{"formula": "Ru(0001) (clean surface)", "case": "C atom (in C10H10ClHf; bonded to H, 2 C and Hf; one of 8 alike) of reacted HfCp2Cl2 (split into C10H10ClHf (on Ru) and Cl (on Ru)), coverage = 0.99/nm2", "xc": "PBEsol ΔSCF on r2SCAN+rVV10 geometries", "remark": "not checked against measurements; other products may be lower; a charge-transfer final state, so the main line may lie higher", "core-level C 1s binding-energy shift (relative to C bonded to H, 2 C and Hf in gaseous HfCp2Cl2, after adding the adsorbate-free surface's work function) [eV]": -0.75}
{"formula": "(101)-oriented α-cristobalite SiO2 with a single-silanol surface concentration of 4.9 × 10¹⁴ cm⁻²", "case": "C atom (in C4H10AlO4; bonded to 2 O and 2 C) of the adsorbed product of the step O-AlMe(OiPr)* + O3 → O-AlMe(OCMe2-OOOH)* (earlier: AlMe2(OiPr) monomer binds at O-H and loses Me as CH4), coverage = 0.61/nm2", "xc": "HSE06 ΔSCF on r2SCAN+rVV10 geometries", "remark": "not checked against measurements; the product may have lower forms", "ΔBE(C 1s) vs. C bonded to H, O and 2 C in AlMe2(OiPr)(g) [eV]": 1.49}
{"formula": "clean amorphous InGaZnO4 surface", "case": "C atom (bonded to 3 H and C; 0.7 Å above the adsorbate-free surface's top heavy atom) of intact adsorbed AlEt3, coverage = 0.86/nm2", "xc": "HSE06 ΔSCF on r2SCAN+rVV10 geometries", "remark": "not checked against measurements; one small patch, and a learned potential made the glass; at best metastable, as a reacted form is lower", "C 1s chemical shift ΔEb against C with 3 H and one C as neighbours in a free triethylaluminium (TEAl) molecule [eV]": 0.73}
{"formula": "Cu(111) (clean surface)", "case": "C atom (bonded to O and 2 C) of intact adsorbed acetone, coverage = 1.14/nm2", "xc": "RPBE ΔSCF on r2SCAN+rVV10 geometries", "remark": "not checked against measurements", "core-level C 1s binding-energy shift (relative to C bonded to O and 2 C in gaseous acetone, after adding the adsorbate-free surface's work function) [eV]": -3.01}
{"formula": "clean Si-Co-Si trilayer-terminated CoSi2(111)", "case": "C atom (bonded to O and Co, and to Co of the surface) of intact adsorbed CoCp(CO)2, coverage = 0.91/nm2", "xc": "RPBE ΔSCF on r2SCAN+rVV10 geometries", "remark": "not checked against measurements; partly dissociated, with a bond stretched by over 18%", "C 1s core-level shift relative to C bonded to O and Co in gas-phase CoCp(CO)2, after adding the work function of the adsorbate-free surface [eV]": -1.82}
{"formula": "alpha-aluminum(III) oxide", "case": "C_O–N_O, charge -1, atom: C with 1 N at 1.85 Å and 4 Al at 1.90 to 2.08 Å, part of the defect", "xc": "r2SCAN ΔSCF", "remark": "such values missed their lab check; less sure, as charge may have moved towards the hole", "C 1s binding energy minus that of carbon substituting for aluminum in charge state +1 [eV]": -10.74, "final-state component of the C 1s CLS (vs. C_Al with q = +1) [eV]": -0.70}
{"formula": "Rh(111) (clean surface)", "case": "C atom (in C2H6N; bonded to 3 H and N; one of 2 alike) of reacted Sn(NMe2)4 (split into C6H18N3Sn (on Rh) and C2H6N (on Rh)), coverage = 1.01/nm2", "xc": "RPBE ΔSCF on r2SCAN+rVV10 geometries", "remark": "not checked against measurements; other products may be lower", "C 1s binding energy shift with respect to C bound to 3 H and one N in gas-phase TDMASn after adding the work function of the adsorbate-free surface [eV]": -0.71}
{"formula": "fluorinated (-111) surface of monoclinic HfO2 with 18.3 F atoms per nm²", "case": "C atom (bonded to O and 2 C; one of 2 alike) of intact adsorbed hexafluoroacetylacetone (enol), coverage = 0.76/nm2", "xc": "r2SCAN ΔSCF on r2SCAN+rVV10 geometries", "remark": "not checked against measurements; the surface is metastable, as it has a lower form; a bond of the surface opens", "C 1s binding energy shift relative to C bonded to O and 2 C in gas-phase Hhfac (heavy-atom neighbors at 1.31, 1.36 and 1.52 Å) [eV]": 0.09, "initial-state part of the C 1s shift (relative to C bonded to O and 2 C in gaseous Hhfac, 1.31, 1.36 and 1.52 Å from its heavy neighbours) [eV]": 1.21, "final-state (screening) part of the C 1s shift (relative to C bonded to O and 2 C in gaseous Hhfac, 1.31, 1.36 and 1.52 Å from its heavy neighbours) [eV]": -1.12}
{"formula": "clean (010) face of orthorhombic NiSi (Pnma, shortest axis b)", "case": "C atom (in C3H9Si; bonded to 3 H and Si; one of 3 alike) of reacted SiMe3Cl (split into C3H9Si (on Si) and Cl (on Si)), coverage = 0.89/nm2", "xc": "r2SCAN ΔSCF on r2SCAN+rVV10 geometries", "remark": "not checked against measurements; the thin slab distorts; the surface is metastable, as it has a lower form; other products may be lower", "C 1s XPS chemical shift vs. C bonded to 3 H and Si in TMCS vapor with the work function of the adsorbate-free surface added [eV]": -1.82, "initial-state part of the C 1s shift (relative to C bonded to 3 H and Si in gaseous SiMe3Cl, after adding the adsorbate-free surface's work function) [eV]": 0.18, "final-state (screening) part of the C 1s shift (relative to C bonded to 3 H and Si in gaseous SiMe3Cl, after adding the adsorbate-free surface's work function) [eV]": -2.00}
{"formula": "Mo(110) (clean surface)", "case": "C atom (in C6H5CoO; bonded to H, 2 C and Co; one of 5 alike) of the adsorbed product of the step CoCp(CO)2 → Co(C5H5)(CO)* + CO*, coverage = 0.89/nm2", "xc": "RPBE ΔSCF on r2SCAN+rVV10 geometries", "remark": "not checked against measurements; the product may have lower forms", "core-level C 1s binding-energy shift (relative to C bonded to H, 2 C and Co in gaseous CoCp(CO)2, after adding the adsorbate-free surface's work function) [eV]": -1.57}
{"formula": "bare Si(100) p(2×2) surface with tilted dimers", "case": "C atom (in C5H7O; bonded to H and 2 C) of reacted acetylacetone (enol) (split into C5H7O (on Si) and OH (on Si)), coverage = 0.85/nm2", "xc": "PBEsol ΔSCF on r2SCAN+rVV10 geometries", "remark": "not checked against measurements; other products may be lower; less sure, as electrons probably drifted into a level that the hole pulls down", "C 1s binding energy shift relative to C bonded to H and 2 C in gas-phase acetylacetone [eV]": -0.70}
{"formula": "W(110) (clean surface)", "case": "C atom (in C2H5Zn; bonded to 2 H, C and Zn) of reacted ZnEt2 (split into C2H5Zn (on W) and C2H5 (on W)), coverage = 0.88/nm2", "xc": "PBEsol ΔSCF on r2SCAN+rVV10 geometries", "remark": "not checked against measurements; other products may be lower", "core-level C 1s binding-energy shift (relative to C bonded to 2 H, C and Zn in gaseous ZnEt2, after adding the adsorbate-free surface's work function) [eV]": -1.41}
{"formula": "SiO2/4H-SiC structure (polar faces) after nitridation", "case": "C atom (bonded to 1 O at 1.57 Å and 3 Si at 1.92 to 2.00 Å; 2.0 Å from the defect's centre; 0.8 Å into the 4H-SiC from the interface at the C face (000-1) of 4H-SiC) at interstitial H (charge +1; 0.8 Å into the amorphous SiO2 from the interface at the C face (000-1) of 4H-SiC) in a stack", "xc": "HSE06 ΔSCF", "remark": "atoms' shifts narrowly missed their lab check; one small model of the interface", "change in the same atom's C 1s binding energy on introducing the defect [eV]": 0.96}
{"formula": "Ir(111) (clean surface)", "case": "C atom (bonded to H and 2 C, and to Ir of the surface; one of 2 alike) of intact adsorbed MgCp2, coverage = 0.98/nm2", "xc": "r2SCAN ΔSCF on r2SCAN+rVV10 geometries", "remark": "not checked against measurements; partly dissociated, with a bond stretched by over 18%", "core-level C 1s binding-energy shift (relative to C bonded to H, 2 C and Mg in gaseous MgCp2, after adding the adsorbate-free surface's work function) [eV]": -0.47, "initial-state part of the C 1s shift (relative to C bonded to H, 2 C and Mg in gaseous MgCp2, after adding the adsorbate-free surface's work function) [eV]": 2.04, "final-state (screening) part of the C 1s shift (relative to C bonded to H, 2 C and Mg in gaseous MgCp2, after adding the adsorbate-free surface's work function) [eV]": -2.51}
{"formula": "cubic diamond (carbon)", "case": "N_C–H_i, charge 0, atom: C with 1 H at 1.04 Å and 3 C at 1.49 Å, 1.0 Å from the defect", "xc": "PBEsol ΔSCF on r2SCAN geometries", "remark": "such values missed their lab check; it made C-H's shift too negative", "C 1s binding energy shift with respect to the pristine bulk [eV]": -2.21}
{"formula": "β-Si3N4(0001) surface with 6.0 NH2 and 6.0 NH groups per nm²", "case": "C atom (bonded to 2 H, C and Al; one of 3 alike) of intact adsorbed AlEt3, coverage = 0.67/nm2", "xc": "HSE06 ΔSCF on r2SCAN+rVV10 geometries", "remark": "not checked against measurements", "ΔEB(C 1s) with C bonded to 2 H, C and Al in gas-phase AlEt3 as zero [eV]": -2.40}
{"formula": "hydroxylated monoclinic ZrO2(-111), with 4.5 bridging OH per nm²", "case": "C atom (bonded to H and 2 C; one of 3 alike) of intact adsorbed pyridine, coverage 0.75 per nm²", "xc": "r2SCAN ΔSCF on r2SCAN+rVV10 geometries", "remark": "not checked against measurements", "core-level C 1s binding-energy shift (relative to C bonded to H and 2 C in gaseous pyridine, 1.39 and 1.39 Å from its heavy neighbours) [eV]": -0.34, "initial-state part of the C 1s shift (relative to C bonded to H and 2 C in gaseous pyridine, 1.39 and 1.39 Å from its heavy neighbours) [eV]": 0.73, "final-state (screening) part of the C 1s shift (relative to C bonded to H and 2 C in gaseous pyridine, 1.39 and 1.39 Å from its heavy neighbours) [eV]": -1.07}
{"formula": "Co(0001) (clean surface)", "case": "C atom (in CH3; bonded to 3 H, and to 3 Co of the surface) of the adsorbed product of the step SiMe3* → SiMe2* + Me* (earlier: SiMe3(NMe2) dissociates at its bond to NMe2), coverage = 1.19/nm2", "xc": "RPBE ΔSCF on r2SCAN+rVV10 geometries", "remark": "not checked against measurements; the product may have lower forms", "C 1s core-level shift vs. C bound to 3 H and Si in gas-phase DMATMS after adding the work function of the adsorbate-free surface [eV]": -0.92}
{"formula": "clean RuAl(110)", "case": "C atom (in C10H9Ru; bonded to 2 C and Ru, and to Ru of the surface) of reacted RuCp2 (split into C10H9Ru (on Al and Ru) and H (on Ru)), coverage = 1.00/nm2", "xc": "r2SCAN ΔSCF on r2SCAN+rVV10 geometries", "remark": "not checked against measurements; other products may be lower", "C 1s core-level shift relative to C bonded to H, 2 C and Ru in gas-phase RuCp2 (adsorbate-free surface's work function added) [eV]": -0.90, "initial-state part of the C 1s shift (relative to C bonded to H, 2 C and Ru in gaseous RuCp2, after adding the adsorbate-free surface's work function) [eV]": 1.81, "final-state (screening) part of the C 1s shift (relative to C bonded to H, 2 C and Ru in gaseous RuCp2, after adding the adsorbate-free surface's work function) [eV]": -2.71}
{"formula": "pristine (001) facet of C54-type TiSi2", "case": "C atom (bonded to 2 H, C and Zn, and to Ti of the surface; one of 2 alike) of intact adsorbed ZnEt2, coverage = 0.64/nm2", "xc": "PBEsol ΔSCF on r2SCAN+rVV10 geometries", "remark": "not checked against measurements; the thin slab distorts; the surface is metastable, as it has a lower form", "core-level C 1s binding-energy shift (relative to C bonded to 2 H, C and Zn in gaseous ZnEt2, after adding the adsorbate-free surface's work function) [eV]": -1.59}